## WZrN₂ (P4/mmm, tetragonal)
DFT-PBEsol results
density of states within about 0.2 eV of the Fermi level: 0.504 states/eV per atom
mean Fermi velocity: 6.255 10⁵ m/s